| formula | case | functional | q_IAO(central Ge) [e] | q_IAO(leaving Ge) [e] |
|---|---|---|---|---|
| second transition structure in the aqueous cleavage of the germanium-germanium bond of GeH₂(GeH₃)-GeH₃ (a cluster model of germanium) by OH⁻ | 6 further explicit waters, etchant at 1 mol/L, direct path with no adduct; at this point: H transfer | ωB97M-V/SMD//B3LYP-D4 | 0.67 | -0.02 |